At the DFT-r2SCAN level, BaAuGaSe3 (space group Fdd2) shows a crystallographic density D_x of 6.19 g/cm³, an energy above the lowest-energy combination of other phases of 4 meV atom⁻¹ and a cohesive energy of 3.82 eV/atom. At the r²SCAN+rVV10 level, TiMnAuP (space group Pm) shows a crystallographic density D_x of 9.06 g/cm³, an energy above the lowest-energy combination of other phases of 69 meV atom⁻¹, a cohesive energy of 4.72 eV/atom and a density of states at the Fermi level of 0.45 per eV per atom. According to DFT-r2SCAN, VMoC2 (space group R-3m) has a crystallographic density D_x of 7.30 g/cm³, an energy above the lowest-energy combination of other phases of 99 meV atom⁻¹, a cohesive energy of 6.67 eV/atom and a density of states at the Fermi level of 0.37 per eV per atom. According to r²SCAN+rVV10, Hf3P4 (space group P63mc) has a crystallographic density D_x of 8.25 g/cm³, an energy above the lowest-energy combination of other phases of 129 meV atom⁻¹, a cohesive energy of 6.04 eV/atom and a density of states at the Fermi level of 0.36 per eV per atom. Experimentally, PbMoO4 (wulfenite, I41/a) has a density of 6.8 g/cm³ (specific gravity). At the DFT-r2SCAN level, PbMoO4 (space group P2/c) shows a crystallographic density D_x of 6.69 g/cm³, an energy above the lowest-energy combination of other phases of 68 meV atom⁻¹ and a cohesive energy of 5.21 eV/atom. At the r²SCAN+rVV10 level, MgW2CoP4 (space group P3m1) shows a crystallographic density D_x of 8.22 g/cm³, an energy above the lowest-energy combination of other phases of 79 meV atom⁻¹, a cohesive energy of 5.20 eV/atom and a density of states at the Fermi level of 0.31 per eV per atom. According to DFT-PBEsol, Ti2V4CoAl3 (space group R-3m) has a crystallographic density D_x of 5.34 g/cm³, an energy above the lowest-energy combination of other phases of 120 meV atom⁻¹ and a density of states at the Fermi level of 1.29 per eV per atom. At the DFT-r2SCAN level, Al6Ge (space group P21/m) shows a crystallographic density D_x of 3.24 g/cm³, an energy above the lowest-energy combination of other phases of 34 meV atom⁻¹, a cohesive energy of 3.60 eV/atom and a density of states at the Fermi level of 0.34 per eV per atom. At the r²SCAN+U level, PbLa2ThW4O14 (space group C2/m) shows a crystallographic density D_x of 9.27 g/cm³ and an energy above the lowest-energy combination of other phases of 99 meV atom⁻¹. According to DFT-r2SCAN, Ag3ZnO2 (space group P31m) has a crystallographic density D_x of 8.22 g/cm³, an energy above the lowest-energy combination of other phases of 31 meV atom⁻¹, a cohesive energy of 3.23 eV/atom and a density of states at the Fermi level of 0.12 per eV per atom. According to r²SCAN+U+rVV10, Mg2MnSnO6 (space group R3) has a crystallographic density D_x of 5.17 g/cm³ and an energy above the lowest-energy combination of other phases of 58 meV atom⁻¹. At the DFT-r2SCAN level, ThMnSiN (space group P4/nmm) shows a crystallographic density D_x of 7.61 g/cm³, an energy above the lowest-energy combination of other phases of 58 meV atom⁻¹, a cohesive energy of 5.70 eV/atom and a density of states at the Fermi level of 0.21 per eV per atom. According to DFT-r2SCAN, Hf2Ti6MnB18 (space group R-3m) has a crystallographic density D_x of 6.22 g/cm³, an energy above the lowest-energy combination of other phases of 41 meV atom⁻¹, a cohesive energy of 6.74 eV/atom and a density of states at the Fermi level of 0.13 per eV per atom. At the r²SCAN+rVV10 level, Pd2SnRuTe6 (space group Pm) (spin-unpolarized) shows a crystallographic density D_x of 8.10 g/cm³, a cohesive energy of 3.76 eV/atom and a density of states at the Fermi level of 0.323 per eV per atom. At the DFT-r2SCAN level, LaVAl2 (space group Cmcm) shows a crystallographic density D_x of 4.49 g/cm³, an energy above the lowest-energy combination of other phases of 204 meV atom⁻¹, a cohesive energy of 4.18 eV/atom and a density of states at the Fermi level of 0.26 per eV per atom. As measured, Ca3Al2As4 (C2/c) has a density of 3.71 g/cm³ (X-ray density, X-ray diffraction). According to r²SCAN+rVV10, Ca3Al2As4 (space group Pnnm) has a crystallographic density D_x of 3.69 g/cm³, an energy above the lowest-energy combination of other phases of -28 meV atom⁻¹ and a cohesive energy of 4.09 eV/atom. At the r²SCAN+rVV10 level, Y2Cr2S5 (space group P21/c) shows a crystallographic density D_x of 4.15 g/cm³, an energy above the lowest-energy combination of other phases of 30 meV atom⁻¹ and a cohesive energy of 5.23 eV/atom. According to DFT-r2SCAN, CoGe7 (space group Pmn21) has a crystallographic density D_x of 5.65 g/cm³, an energy above the lowest-energy combination of other phases of 50 meV atom⁻¹, a cohesive energy of 3.96 eV/atom and a density of states at the Fermi level of 0.09 per eV per atom. At the DFT-r2SCAN level, MgMn7H6 (space group Fm-3m) shows a crystallographic density D_x of 5.43 g/cm³, an energy above the lowest-energy combination of other phases of 101 meV atom⁻¹, a cohesive energy of 2.74 eV/atom and a density of states at the Fermi level of 0.22 per eV per atom. At the r²SCAN+rVV10 level, GeV3OS4 (space group P2/m) shows a crystallographic density D_x of 4.10 g/cm³, an energy above the lowest-energy combination of other phases of 113 meV atom⁻¹, a cohesive energy of 5.03 eV/atom and a density of states at the Fermi level of 0.23 per eV per atom. According to r²SCAN+rVV10, ScIn5S4 (space group P2/m) (spin-unpolarized) has a crystallographic density D_x of 5.00 g/cm³, a cohesive energy of 3.85 eV/atom and a density of states at the Fermi level of 0.112 per eV per atom. At the DFT-r2SCAN level, Sr3P2Se8 (space group P1) shows a crystallographic density D_x of 4.01 g/cm³ and a cohesive energy of 3.67 eV/atom. According to DFT-r2SCAN, Zn3Mo2O9 (space group P21/m) has a crystallographic density D_x of 4.31 g/cm³, an energy above the lowest-energy combination of other phases of 8 meV atom⁻¹ and a cohesive energy of 4.87 eV/atom. In the lab, MgB4 (Pnma) shows a density of 2.495 g/cm³ (pycnometry). At the SCAN level, MgB4 (space group Pnma) shows a crystallographic density D_x of 2.55 g/cm³. According to DFT-r2SCAN, Y2IrO5 (space group C2/c) has a crystallographic density D_x of 7.87 g/cm³, an energy above the lowest-energy combination of other phases of 79 meV atom⁻¹ and a cohesive energy of 6.41 eV/atom. At the DFT-r2SCAN level, BaZrNbSe5 (space group P-1) shows a crystallographic density D_x of 5.11 g/cm³, an energy above the lowest-energy combination of other phases of 29 meV atom⁻¹, a cohesive energy of 4.92 eV/atom and a density of states at the Fermi level of 0.07 per eV per atom. At the DFT-r2SCAN level, InW3O9 (space group Cm) (spin-unpolarized) shows a crystallographic density D_x of 7.42 g/cm³, a cohesive energy of 6.16 eV/atom and a density of states at the Fermi level of 0.112 per eV per atom. At the DFT-r2SCAN level, Ge3MoN3 (space group P-6m2) shows a crystallographic density D_x of 6.06 g/cm³, an energy above the lowest-energy combination of other phases of 113 meV atom⁻¹, a cohesive energy of 4.67 eV/atom and a density of states at the Fermi level of 0.14 per eV per atom. According to DFT-r2SCAN, Sr4CoFeN4 (space group P21/m) has a crystallographic density D_x of 4.68 g/cm³, an energy above the lowest-energy combination of other phases of 31 meV atom⁻¹ and a cohesive energy of 4.28 eV/atom. At the DFT-r2SCAN level, CoInSn2 (space group Cmcm) shows a crystallographic density D_x of 7.99 g/cm³, an energy above the lowest-energy combination of other phases of 39 meV atom⁻¹, a cohesive energy of 3.38 eV/atom and a density of states at the Fermi level of 0.32 per eV per atom. At the DFT-r2SCAN level, Cs2AgScF6 (space group Fm-3m) shows a crystallographic density D_x of 4.90 g/cm³, an energy above the lowest-energy combination of other phases of -19 meV atom⁻¹ and a cohesive energy of 4.57 eV/atom. According to DFT-r2SCAN, Nb3Ag5 (space group P21/m) has a crystallographic density D_x of 9.67 g/cm³ and an energy above the lowest-energy combination of other phases of 16 meV atom⁻¹.